{"formula": "(111)-oriented orthorhombic BeAu₂ surface", "sg": "Pnnm", "xc": "r²SCAN", "remark": "perhaps lowered by a distortion", "surface energy [J/m2]": 0.78}
{"formula": "Zn4In15GaO4N16", "sg": "P1", "case": "(010) surface", "xc": "r2SCAN+rVV10", "surface energy [J/m2]": 1.56}